Q: What does DFT (r²SCAN) give for O3 Ti2 (space group No. 60) (start: r²SCAN)?
A: The energy gap Eg of the r²SCAN calculation used as input to G₀W₀ is 0.29 eV.

Task: estimate the DFT (r²SCAN) result for Cu1 O3 Sc1 (space group No. 62) (start: r²SCAN).
Answer: energy gap Eg of the r²SCAN calculation used as input to G₀W₀ 1.11 eV

Q: What does DFT (r²SCAN) give for FeRhO3 (space group R3c) (start: r²SCAN)?
A: The energy gap Eg of the r²SCAN calculation used as input to G₀W₀ is 1.08 eV.

Task: estimate the DFT (r²SCAN) result for T′-La2CuO4 (space group No. 139) (start: r²SCAN).
Answer: energy gap Eg of the r²SCAN calculation used as input to G₀W₀ 0.38 eV